DFT results

SevenNet-0 (machine-learned potential) gives Al1 In2 N3 Ti6 (C2/m) a bulk modulus B of 143 GPa.
PBEsol predicts that Al4 Mo1 Nb7 (I4/mmm) has a bulk modulus B of 169 GPa.
PBEsol gives Pt3 Y2 Zn1 (R3̄m) a bulk modulus B of 155 GPa.
PBEsol gives Ga1 N7 Sc6 (R3̄) a bulk modulus B of 212 GPa.
r2SCAN predicts that Cr1 Nb4 (I4/m) has a bulk modulus B of 183 GPa.
PBEsol predicts that In5 Ni2 Sn1 Sr2 (C2) has a bulk modulus B of 60 GPa.
PBEsol gives Ag1 Al1 Hg2 S4 (I4̄2m) a bulk modulus B of 66 GPa.
HISS predicts that MgSr2Zn (Fm-3m) has a bulk modulus B of 21 GPa.
PBEsol predicts that TaTiW (Imma) has a bulk modulus B of 211 GPa.
PBEsol predicts that Au1 Ga1 V1 (P6̄2m) (remark: not the ground state) has a bulk modulus B of 142 GPa.
rVV10 predicts that Ni3 O1 Se5 (R3) has a bulk modulus B of 57 GPa.
PBEsol gives SrMgIn2Zn2 (P-3m1) a bulk modulus B of 47 GPa.
SevenNet-l3i5+D3(BJ) (machine-learned potential) predicts that Ba2PbF6 (Immm) has a bulk modulus B of 62 GPa.
PBEsol predicts that Fe4 Hf1 Ni2 Ti5 (I4/mmm) has a bulk modulus B of 192 GPa.
PET-OMAD-S+D3(BJ) (machine-learned potential) gives Al1 Ca1 H6 Na1 (F4̄3m) a bulk modulus B of 50 GPa.
LDA gives As1 O6 P1 Sc2 (R3m) a bulk modulus B of 100 GPa.